Computed values

W11MoO36 in Pmmm; DFT-HSE06; calculated band gap in the presence of spin-orbit coupling 1.56 eV
tetragonal CaHg16Be15Te32 in I-4; HSEsol; calculated band gap in the presence of spin-orbit coupling 1.52 eV; density 6.98 g cm⁻³; decomposition energy (negative if stable) 41 meV atom⁻¹
triclinic YAg16Ga15Te8S24 in P1; r2SCANh; calculated band gap in the presence of spin-orbit coupling 1.95 eV; density 5.07 g cm⁻³; decomposition energy (negative if stable) 46 meV atom⁻¹
cubic Al8SbAs7 in F-43m; DFT-HSE06; calculated band gap in the presence of spin-orbit coupling 1.50 eV
rhombohedral Ni8InSn8O3(BO3)15 in R3; r2SCAN+U; calculated band gap in the presence of spin-orbit coupling 3.50 eV
monoclinic La24In7GaO48 in Cm; r2SCANh; calculated band gap in the presence of spin-orbit coupling 4.20 eV; density 6.33 g cm⁻³; decomposition energy (negative if stable) 28 meV atom⁻¹
monoclinic LaSc11Al12N24 in Pm; DFT-HSE06; calculated band gap in the presence of spin-orbit coupling 3.83 eV; density 3.61 g cm⁻³; decomposition energy (negative if stable) 210 meV atom⁻¹
monoclinic Hg7Zn24GeSe32 in Cm; HSEsol; calculated band gap in the presence of spin-orbit coupling 1.11 eV; density 6.08 g cm⁻³; decomposition energy (negative if stable) 25 meV atom⁻¹